{"compound": "clean (110) surface of molybdenum", "system": "MoO2Br2 adsorbed on a full inhibitor layer of bis(dimethylamino)dimethylsilane (bound by SiMe2(NMe2)2 → SiC6H17N2* + ½ H2; 2.0 per nm²), surface cell area 1.54 nm²", "method": "r2SCAN+rVV10", "remark": "not checked against measurements; it binds more strongly between the inhibitors; the adsorbed precursor is ionized, so this holds only at about one per cell", "molecular adsorption energy (negative if bound) [eV]": -1.56}
{"compound": "methyl-terminated amorphous SiO₂ with residual OH (2.8 Si-CH₃ and 1.4 OH per nm²), a model of SiOCH", "system": "bis(ethylcyclopentadienyl)ruthenium adsorbed on a full inhibitor layer of (dimethylamino)dimethyl(3,3,3-trifluoropropyl)silane (bound by SiMe2(C2H4CF3)(NMe2) + H* → SiC5H10F3* + C2H7N; 0.7 per nm²), surface cell area 1.45 nm²", "method": "optB88-vdW//r2SCAN+rVV10", "remark": "not checked against measurements; one patch of a glass that a learned potential made; the slab may have a lower form", "molecular adsorption energy (negative if bound) [eV]": -1.00}
{"compound": "bare Ru(0001)", "system": "RuO4 adsorbed on a full inhibitor layer of bis(dimethylamino)dimethylsilane (bound by SiMe2(NMe2)2 → SiC6H17N2* + ½ H2; 1.9 per nm²), less one molecule per cell,, 1.57 nm² cell", "method": "rev-vdW-DF2//r2SCAN+rVV10", "remark": "not checked against measurements", "molecular adsorption energy (negative if bound) [eV]": -4.32}
{"compound": "clean (110) surface of tungsten", "system": "isopropoxodimethylaluminium adsorbed, surface cell area 1.13 nm²", "method": "RPBE//r2SCAN+rVV10", "remark": "not checked against measurements", "molecular adsorption energy (negative if bound) [eV]": -1.05}
{"compound": "amorphous Si3N4 with 4.3 NH2 and 4.3 NH per nm²", "system": "dimethylbis(methylcyclopentadienyl)hafnium adsorbed on a full inhibitor layer of acetic acid (bound by AcOH + NH2* → C2H3O2* + NH3; 4.3 per nm²), less one molecule per cell,, 1.16 nm² cell", "method": "HSE06-D3(BJ)//r2SCAN+rVV10", "remark": "not checked against measurements; crowded by its periodic images; one patch of a glass that a learned potential made; the slab has a lower form", "molecular adsorption energy (negative if bound) [eV]": -0.98}
{"compound": "amorphous Al₂O₃ with 7.2 OH/nm²", "system": "MoO2Cl2 adsorbed on a full inhibitor layer of 1,2-ethanedithiol (bound by ethanedithiol + OH* → C2H5S2* + H2O; 2.7 per nm²), less one molecule per cell,, surface cell area 1.11 nm²", "method": "r2SCAN+rVV10", "remark": "not checked against measurements; one patch of a glass that a learned potential made; the slab has a lower form", "molecular adsorption energy (negative if bound) [eV]": -1.46}
{"compound": "bare (100) face of TiN", "system": "1,3-dimethylimidazol-2-ylidene adsorbed, surface cell area 1.16 nm²", "method": "r2SCAN+rVV10", "remark": "not checked against measurements", "molecular adsorption energy (negative if bound) [eV]": -1.58}
{"compound": "amorphous HfO₂ with 6.7 OH/nm²", "system": "tetrakis(dimethylamido)hafnium adsorbed on a full inhibitor layer of hexanethiol (bound by HexSH + OH* → C6H13S* + H2O; 4.2 per nm²), surface cell area 1.19 nm²", "method": "ωB97M-V//r2SCAN+rVV10", "remark": "not checked against measurements; one patch of a glass that a learned potential made", "molecular adsorption energy (negative if bound) [eV]": -0.87}